First-principles data

Task: estimate the CCSD(T)//ωB97X-D3(BJ) result for OsOF₂⁺ formation from gas-phase OsO₂F₂ (e⁻ + OsO₂F₂ → OsOF₂⁺ + O + 2e⁻) (remark: not checked against measurements; some of this molecule's thresholds have a large triples correction).
Answer: thermochemical threshold energy at 0 K 14.58 eV

Task: estimate the DD-RSH-CAM result for H on O's site in rhombohedral YOF [R-3m] (remark: this charge state isn't settled).
Answer: distance from the H atom to its nearest neighbour, Y (charge -2) 2.22 Å, displacement of the H atom from the lattice site (charge -2) 1.82 Å, distance from the H atom to its nearest neighbour, Y (charge -3) 2.21 Å and displacement of the H atom from the lattice site (charge -3) 1.80 Å

Q: What does r²SCAN give for Cuᵢ migration in polar orthorhombic hafnium oxide [#29] (path: the lowest for long-range travel along one line, charge +1) (remark: not checked against measurements)?
A: The lowest principal value of the saddle's elastic dipole less the ground state's orientation average (positive if it expands the crystal) is -3.9 eV, the middle principal value of the saddle's elastic dipole less the ground state's orientation average (positive if it expands the crystal) is 1.6 eV and the highest principal value of the saddle's elastic dipole less the ground state's orientation average (positive if it expands the crystal) is 15.2 eV.

Task: estimate the optB88-vdW on rev-vdW-DF2 geometries result for an ordered monolayer of the phosphonic acid C4H11O3P (R-PO(OH)2 → RPO3H* + ½ H2, R = butyl) on unmodified molybdenum (110) (surface density 3.58 molecules per nm², 1 in each cell) (remark: not checked against measurements; noisy by about 0.05 eV).
Answer: work function of the uncoated surface 4.85 eV